First-principles data

## InGaZnO₄ (amorphous), O atom (bonded to 2 In, 1 Ga and 1 Zn; 2.77 Å from the defect) at an O vacancy (charge 0; the missing O was bonded to 3 In and 1 Zn; nearest metals Zn at 1.6 Å, In at 1.6 Å, In at 2.3 Å, In at 2.5 Å and Ga at 3.6 Å)
r2SCAN meta-GGA results
remark: such values missed their lab check; a learned potential made the glass
C_Q (e²qQ/h) of ¹⁷O: 2.80 MHz
quadrupolar asymmetry parameter ηQ: 0.78